Formula, Space group, Case, Functional, Result
LaYPtCu, No. 38, on the lattice of LaYPtPd, hybrid DFT (HSE06), density of states within about 0.2 eV of the Fermi level 0.612 states/eV per atom; mean Fermi velocity 4.609 10⁵ m/s
SrAgIn, No. 44, "-2.25% biaxial strain in the (001) plane, other dimensions held", DFT (LDA), density of states within about 0.2 eV of the Fermi level 0.592 states/eV per atom
Ti₂PtLiIn₂, No. 187, -, rSCAN, density of states within about 0.2 eV of the Fermi level 0.810 states/eV per atom
Ru₄CuAl₅, No. 187, -, MS-PBEl, density of states within about 0.2 eV of the Fermi level 0.434 states/eV per atom